Ti₃Ta₂NbC₆(100) slab (space group No. 12), 14.0 Å slab; r²SCAN; DOS within ~0.2 eV of E_F 0.333 states/eV per atom
Tl₂WCl₆ (space group No. 225); PBEsol; DOS within ~0.2 eV of E_F 1.173 states/eV per atom